Computed values

r2SCAN-D4//ωB97X-D3(BJ) predicts that the reactant complex of the gas-phase oxidative addition Ir(EtCp) + HBr → IrH(EtCp)Br (total spin 1) (remark: not checked against measurements; strong spin-orbit coupling is left out) has an enthalpy relative to the separated reactants at 298 K of -99.0 kJ/mol.
a collision-limit estimate on PBE0-D3(BJ) gives the gas-phase reaction InH2(CF3) → InH2 + CF3 (remark: not checked against measurements) a log₁₀ of the upper-bound high-pressure-limit rate coefficient in s⁻¹ at 400 °C of -1.8.
r2SCAN+rVV10 gives the band of the Hf-O stretch of O bonded to Hf and Si (mixed with the Si-O stretch of O bonded to Hf and Si; one mode per cell) at the reacting site after the step Hf-O-H* + SiH3(NiPr2) → Hf-O-SiH3* + HNiPr2 (earlier: HfCl4 binds at O-H and loses Cl as HCl, then H2O replaces the grafted group's Cl with OH, releasing HCl (three times)) on α-cristobalite SiO2(101) with 4.9 single silanols per nm² (1.6 nm² cell) (remark: the product may have lower forms; less sure, as it couples to atoms that were held) a portion of the band attributable to the stated motion of 54 %.
r2SCAN+rVV10//rev-vdW-DF2 predicts that the reaction CH3CHCH2* → CH2CHCH2* + H* on Pt(111) (remark: the same calculation in rev-vdW-DF2 missed its lab check) has an activation energy (E_a) relative to the adsorbed reactant state of 0.69 eV and an apparent activation energy relative to the gas-phase reactant of -1.10 eV.
PBEsol on HSE06 geometries predicts that Zr-site Ga adjacent to an O-site vacancy in monoclinic zirconia (charge -2, spin 1/2, on the O site with 3 Zr at a mean 2.09 Å, about C1 symmetry, nucleus: Zr with 7 O at 2.05 to 2.28 Å, 3.38 Å from the atom with the most spin) (remark: not checked against measurements) has a ⁹¹Zr nuclear quadrupole coupling constant (NQCC) of -22.8 MHz.
r2SCAN+rVV10 gives the etch step Br2(g) → Br (on 1 As) + Br (on 1 In) (Br2 breaking its Br-Br bond) on clean (110) facet of InAs (1.57 nm² supercell) (remark: not checked against measurements; a barrierless path may exist; the saddle may be that of another motion) an E_a (from the adsorbed state) of 0.06 eV, a barrier height relative to the separated reactants of -0.82 eV and a ΔE‡_rev of 1.65 eV.
LAK on r2SCAN geometries predicts that an O atom (bonded to 2 In and 1 Ga; 3.37 Å from the defect) at an O vacancy holding one H (charge -1; as H on metal; the missing O was bonded to 2 In and 1 Zn; nearest metals In at 1.8 Å, In at 1.9 Å, Zn at 2.2 Å, Ga at 3.3 Å and Zn at 3.5 Å) in a-InGaZnO₄ cooled at a rate of 3 × 10¹² K/s (remark: such values missed their lab check; a learned potential made the glass; it may ionize in a larger cell; metals trap two of the electrons, and in HSE06 such forms are almost never as stable as charge +1) has a NQCC C_Q for ¹⁷O of 5.21 MHz.
rev-vdW-DF2 predicts that the TiSi₂(111) surface reaction SiH₂I₂* → SiHI₂* + H* (C54 structure, Si-terminated slab, 5.9 at./nm² of preadsorbed I) (1.36 nm² surface supercell) (remark: not checked against measurements; the surface itself rearranges; the layer rearranges into a higher form than its reference, and a lower one may exist; the layer has a lower arrangement that the search missed) has a reaction energy relative to isolated adsorbed species, without coadsorbate interactions of -0.07 eV.
DD-PBE0 on HSE06 geometries gives Al-site Ru in α-alumina (charge 0, spin 1/2, about C3 symmetry, nucleus: Al with 6 O at 1.84 to 2.02 Å, 2.67 Å from the atom with the most spin) (remark: the isotropic part lacks core polarization) an a_iso(²⁷Al) of 1.05 MHz and a b(²⁷Al) = (A_∥ − A_iso)/2 of 0.86 MHz.
RPBE predicts that Mg diffusion along the Σ5 (310)[001] symmetric tilt grain boundary in bcc Mo (remark: the same calculation in r2SCAN missed its lab check) has an activation energy for migration of the Mg–vacancy pair on Mo sites along [001] of 2.12 eV and an activation energy for migration of the Mg–vacancy pair on Mo sites along [13̄0] of 2.26 eV.
harmonic transition-state theory on optB88-vdW//rev-vdW-DF2 predicts that SiH₃N(CH₃)₂* → SiH₂N(CH₃)₂* + H* on Si-terminated IrSi(011) (b < a < c) with 5.1 F nm⁻² preadsorbed (1.57 nm² surface supercell) (remark: the same calculation in rev-vdW-DF2 missed its lab check on clean surfaces' barriers; it may split as it lands; only an estimate, as no saddle converged; may be too fast, as any rise to the separated fragments isn't counted) has a base-10 logarithm of the forward reaction rate constant in s⁻¹ at 200 °C of 10.2, a base-10 logarithm of the forward reaction rate constant in s⁻¹ at 300 °C of 10.6 and a base-10 logarithm of the forward reaction rate constant in s⁻¹ at 400 °C of 10.9.
RPBE on rescaled rev-vdW-DF2 geometries predicts that a single Mg-for-Ni substitution 4.3 Å under the terminating Al plane of NiAl(100) (remark: the same calculation in rev-vdW-DF2 missed its lab check on pure metals; the clean slab may be magnetic) has a substitution energy of Mg for Ni relative to solid Mg and ferromagnetic bulk Ni of 2.06 eV.
PBEsol ΔSCF on r2SCAN geometries gives Zr-site Y adjacent to the H interstitial in HZO (HfZrO₄) (Pc) (polar orthorhombic phase, Hf and Zr in alternate (001) planes, charge -2, atom: Hf with 1 H at 2.01 Å and 7 O at 2.02 to 2.26 Å, 2.0 Å from the defect) (remark: such values missed their lab check, which had only other elements; the frozen core may make Hf's shifts 10 to 20% too large) an E_B(Hf 4f) − E_B(Hf 4f, perfect crystal) of -0.55 eV.
ωB97M-V/SMD//B3LYP-D4 predicts that NH₃-assisted hydrolysis of the Si-O bond in Si(OH)₃-OB(OH)₂ (a borosilicate glass cluster model) in aqueous solution (associative attack at 1 molar etchant, with 3 more water molecules included explicitly) (remark: this method missed its lab check) has a ΔE_elec of the reactant complex vs. separated reactants of -63.4 kJ/mol, a ΔE_elec of TS1 (Si–O formation, H transfer) vs. separated reactants of -21.2 kJ/mol, an electronic energy of the intermediate adduct with respect to the isolated reactants of -52.5 kJ/mol, a relative electronic energy of TS2 (Si-O scission, separated reactants as zero) of -27.9 kJ/mol and a ΔE_el(separated reactants → product complex) of -64.5 kJ/mol.
HSE06 ΔSCF gives an N atom (bonded to 1 N at 1.43 Å and 2 Si at 1.72 to 1.74 Å; 3.5 Å from the defect's centre; 3.0 Å into the amorphous Si3N4 from the interface) at interstitial O (charge 0; 0.5 Å into the amorphous Si3N4 from the interface) in a stack of SiO2 on Si3N4 (remark: atoms' shifts narrowly missed their lab check; one small model of the interface) a nitrogen 1s binding energy minus its average over the interior of the amorphous Si₃N₄ lacking the defect of 1.05 eV.
HSE06 predicts that interstitial H in ZnTe (F-43m) (net spin 1 μB at charge 0 and 0 μB at charge -1) (remark: one charge is never the lowest (negative U); such values missed their lab check) has a reorganization energy in charge state -1, from the optimized geometry of charge state 0 of 1.71 eV.
rev-vdW-DF2 gives the band of the antisymmetric deformation of CH3 bonded to N (mixed with the antisymmetric deformation of CH3 bonded to Si; 4 modes per cell) at the reacting site after the step SiMe3(NMe2) → SiMe3* + NMe2* on bare MgO(100) (1.4 nm² cell) (remark: not checked against measurements; the product may have lower forms) an IR band intensity per simulation cell (electric field along the surface normal) of 3.3 km/mol.
TASK on r2SCAN geometries gives rutile GeO2 (P42/mnm) with F on 3.12% of the O sites (2.2×10²¹ cm⁻³) (periodic array of neutral dopants, at the undoped r2SCAN lattice, no spin-orbit coupling) (remark: not checked against measurements) an E_F relative to the CB edge of 1.465 eV.
r2SCAN+rVV10 on r2SCAN geometries predicts that one impact of a neutral 35 eV Ar atom on Si0.5Ge0.5(100)-(2×1), with one Cl on each dimer atom (incident along the normal, aimed at a point 0.1 Å from the highest atom, which is Cl, on a line that passes 0.10 Å from Cl 2.0 Å above the top and 0.75 Å from Ge at the top, slab at 0 K, at the moment of the greatest force on the projectile) (remark: not checked against measurements; one trajectory, not a mean) has an E_pot − E_pot(slab at rest, projectile at ∞) of 18.68 eV.
ωB97M-V//ωB97X-D3(BJ) predicts that the gas-phase ion-pair formation e⁻ + ZrCl3(hmds) → ZrCl2(hmds)⁺ (rearranged) + Cl⁻ + e⁻ (hmds: bis(trimethylsilyl)amido) (remark: not checked against measurements) has a thermochemical reaction threshold ΔE(0 K) of 7.02 eV.
HSE06 gives a Zn atom (bonded to 4 O at 1.96 to 2.08 Å; 2.0 Å from the defect's centre; 0.1 Å into the amorphous In3GaZn2O8 from the interface) at an O vacancy (charge +2; 0.4 Å into the amorphous HfO2 from the interface) in a stack of amorphous HfO₂ film on amorphous In₃GaZn₂O₈ (remark: one small model of the interface; includes a wider rearrangement of the stack; atoms move off their sites) an IAO atomic charge of zinc in the electronic ground state of 1.52 e.
DD-RSH-CAM + a hydrogenic model with r2SCAN's band mass predicts that Mg-site Y in MgZn₃Se₄ (P4̄3m) (ordered alloy) (remark: this method missed its lab check) has a (0/+) defect level above the top of the valence band of 3.34 eV and a (0/+) defect level below the bottom of the conduction band of 0.03 eV.
optB88-vdW on rev-vdW-DF2 geometries gives an ordered monolayer of the carboxylic acid C5H10O2 (R-COOH → RCOO* + H*, R = butyl, H* on a surface anion) on clean rutile TiO₂(110) (3.49 molecules per square nanometre, with 2 in the computational cell) (remark: not checked against measurements; sensitive to the slab's thickness; protons moved, so the layer isn't quite the equation's product) a ΔE_rxn per molecule (vs uncoated surface + gas, negative if favourable) of -2.15 eV.
rev-vdW-DF2 gives an ordered monolayer of the phosphonic acid C6H6F9O3P (R-PO(OH)2 → RPO3H* + ½ H2, R = 1H,1H,2H,2H-perfluorohexyl) on adsorbate-free RuAl(110) (2.28 molecules per square nanometre, with 2 in the computational cell) (remark: this kind of calculation missed its lab check; r2SCAN+rVV10's magnetism here may be an artefact; such tilts were far too large) an average chain tilt angle with respect to the surface normal of 65 degrees.
BEEF-vdW on rescaled rev-vdW-DF2 geometries gives the vicinal Ir(211) surface covered by a layer of atomic O (15.1 oxygen atoms per square nanometer) (remark: the same calculation in rev-vdW-DF2 missed its lab check on pure metals) an average adsorption energy per O atom relative to H₂O(g) − H₂(g), negative if exothermic of 1.15 eV.
HISS gives a vacancy of Be in wurtzite BeO (P63mc) (net spin 2 μB at charge 0 and 1 μB at charge -1) (remark: this method missed its lab check) a (-/0) defect level above the top of the valence band of 2.32 eV and a (-/0) defect level below the bottom of the conduction band of 8.53 eV.
PBEsol predicts that the band of the symmetric C-H stretch of CH3 bonded to Si (3 modes per cell) at the reacting site after the step N-H* + SiMe3(NMe2) → N-SiMe3* + HNMe2 on (101̄0) face of GaN whose topmost Ga atoms each carry one NH₂ and whose topmost N atoms each carry one H (1.0 nm² supercell) (remark: another conformer than in r2SCAN+rVV10; the product may have lower forms) has a harmonic freq. (intensity-weighted avg.) of 2937 1/cm.
LC-ωPBE-D3(BJ)/SMD//B3LYP-D4 predicts that Si-Ge bond breaking by HF(aq) in SiGe modeled as a Si(GeH₃)(OH)₂-GeH₃ cluster (associative attack at 1 molar etchant, with 6 more water molecules included explicitly) (remark: this method missed its lab check) has a ΔG_RC relative to isolated reactants (T = 25 °C) of 20.4 kJ/mol, a Gibbs free energy change at 25 °C from the separated reactants to transition state 1 (Si-F bond-forming step) of 59.6 kJ/mol, a Gibbs free energy at 25 °C of adduct intermediate Int1 referenced to the infinitely separated reactants of 54.0 kJ/mol, a Gibbs free energy of TS2 (Si–Ge bond cleavage) relative to the separated reactants at 25 °C of 67.4 kJ/mol, a second-intermediate free energy referenced to the free reactants (bond broken, entering group bonded to the centre, 25 °C) of 51.8 kJ/mol and a Gibbs energy ΔG of transition state 3 (hydrogen transfer step) with respect to infinitely separated reactants at 25 °C of 52.6 kJ/mol.
optB88-vdW//rev-vdW-DF2 gives the reaction AlH(hfac)* → Al(hfac)* + H* on Al/Cu-terminated η2-CuAl(001) (axes b < c < a) (hfac: hexafluoroacetylacetonate) (remark: the same calculation in rev-vdW-DF2 missed its lab check) an activation energy (E_a) relative to the adsorbed reactant state of 1.25 eV.
PBE0-D3(BJ)/SMD//B3LYP-D4 gives Si–Si bond cleavage in the silicon cluster model SiH(SiH₃)F-SiH₃ by OH⁻ in the presence of N(CH₃)₄⁺ in aqueous solution (associative route in 1 M pre-associated etchant with 3 extra explicit solvent waters) (remark: this method missed its lab check; the change with temperature is unreliable) a lg(k/s⁻¹) per bond from Eyring theory at 80 °C and c(preassociated etchant) = 1 mol/L of 7.0.
LAK with a full core hole on r2SCAN geometries predicts that an O atom (neighbours Ga at 1.91 Å (which has 5 O), Zn at 2.05 Å (5 O), In at 2.31 Å (6 O), In at 2.57 Å (6 O)) in amorphous indium gallium zinc oxide with an atomic ratio of In:Ga:Zn = 10:1:1 (quenched configuration 7, free of defects, after an energy-lowering rearrangement, broadening width 1 eV, measured ZnO peak used as the energy calibration standard) (remark: not checked against measurements; a learned potential made the glass) has an oxygen K-edge photoabsorption cross section at peak 1 of 4 of 1.27 Mb, a maximum cross-section σ_max of O K-edge absorption peak 2 of 4 of 0.78 Mb, a photoabsorption cross-section σ at the 3rd of 4 O K-edge peaks of 0.47 Mb and an O K-edge absorption cross section at the 4th of 4 peaks of 0.40 Mb.
collision-limit rate theory on PBE0-D3(BJ)//ωB97X-D3(BJ) predicts that the gas-phase ligand exchange YCp3 + Al(CH3)3 → Y(CH3)Cp2 + Al(CH3)2Cp (remark: not checked against measurements; no saddle was found, and the real rate may be far lower) has an upper-bound log₁₀[k_∞(100 °C)/(cm³ molec⁻¹ s⁻¹)] of -22.9, an upper-bound log₁₀[k_∞(200 °C)/(cm³ molec⁻¹ s⁻¹)] of -19.5, an upper-bound log₁₀[k_∞(300 °C)/(cm³ molec⁻¹ s⁻¹)] of -17.3 and an upper-bound log₁₀[k_∞(400 °C)/(cm³ molec⁻¹ s⁻¹)] of -15.7.